monoclinic CaOF (C2/m, no. 12) by SevenNet-0 (machine-learned potential) → shear modulus (Hill average) 34.76 GPa, Young's modulus (Hill average) 89.06 GPa, Poisson's ratio (Hill average) 0.281, longitudinal speed of sound in a polycrystal 6.076 km/s, transverse speed of sound in a polycrystal 3.354 km/s, elastic Debye temperature 467.9 K
tetragonal CdPt5Sb (P4/mmm, no. 123) by PET-OMat-S (machine-learned potential) → shear modulus (Hill average) 51.00 GPa, Young's modulus (Hill average) 139.0 GPa, elastic constant C11 210.9 GPa, elastic constant C12 148.7 GPa, elastic constant C13 143.8 GPa, elastic constant C33 219.9 GPa
cubic Sc2PdAg (Fm-3m, no. 225) by MACE-MPA-0 (machine-learned potential) → shear modulus (Hill average) 29.04 GPa, Young's modulus (Hill average) 77.85 GPa, elastic constant C11 109.8 GPa, elastic constant C12 67.08 GPa, elastic constant C44 35.65 GPa, Poisson's ratio (Hill average) 0.341
rhombohedral Ti3Ga2 (R-3m, no. 166) by PET-OMat-S (machine-learned potential) → shear modulus (Hill average) 38.62 GPa, Young's modulus (Hill average) 104.2 GPa, elastic constant C11 191.6 GPa, elastic constant C12 95.59 GPa, elastic constant C13 65.02 GPa, elastic constant C33 197.1 GPa
tetragonal MgAgP (P4/nmm, no. 129) by LDA → shear modulus (Hill average) 37.00 GPa, Young's modulus (Hill average) 98.19 GPa, elastic constant C11 146.3 GPa, elastic constant C12 48.80 GPa, elastic constant C13 79.31 GPa, elastic constant C33 150.7 GPa
monoclinic Be3CdTe4 (Cm, no. 8) by PET-OMAD-S (machine-learned potential) → shear modulus (Hill average) 27.05 GPa, Young's modulus (Hill average) 69.32 GPa, highest zone-centre vibration of the computed cell 478.7 cm⁻¹, energy of mixing from CdTe and BeTe in the P63mc structure 61.24 meV/atom, Poisson's ratio (Hill average) 0.281, longitudinal speed of sound in a polycrystal 4.056 km/s
rhombohedral KInCl3 (R3, no. 146) by MACE-MPA-0 (machine-learned potential) → shear modulus (Hill average) 5.83 GPa, Young's modulus (Hill average) 15.56 GPa, elastic constant C11 26.94 GPa, elastic constant C12 14.95 GPa, elastic constant C13 12.58 GPa, elastic constant C33 15.29 GPa
tetragonal Mg2PtZn (P4/mmm, no. 123) by PET-MAD-S 1.6 (machine-learned potential) → shear modulus (Hill average) 41.50 GPa, Young's modulus (Hill average) 108.0 GPa, Poisson's ratio (Hill average) 0.301, longitudinal speed of sound in a polycrystal 4.270 km/s, transverse speed of sound in a polycrystal 2.279 km/s, elastic Debye temperature 300.4 K